Simulation summary

When ZnSnF6 [R-3] is calculated with rev-vdW-DF2, the net moment is 0.00 μB per atom.